{"compound": "CaLuCuS3", "space_group": "Pnma, #62", "method": "HSE06", "theoretical Eg (direct) [eV]": 2.27}
{"compound": "Sc2AuGa", "space_group": "Fm-3m, #225", "method": "r2SCAN", "B0 [GPa]": 100}
{"compound": "Ga3Sb17", "space_group": "Cm, #8", "method": "r2SCAN+rVV10", "volume per atom [Å^3/atom]": 30}
{"compound": "CuAlBO4", "space_group": "Pnma, #62", "method": "r2SCAN+U", "magnetization M [Bohr magnetons per atom]": 0.0}